SmSb2O4Br in P4/mmm was studied in MACE-MPA-0 (machine-learned potential), where its C44 equals 19.20 GPa, its νH equals 0.315, its speed of sound (longitudinal, polycrystalline) equals 4.560 km s⁻¹, its transverse acoustic velocity vT in polycrystalline form equals 2.369 km s⁻¹ and its Debye temperature from elastic constants equals 308.4 K.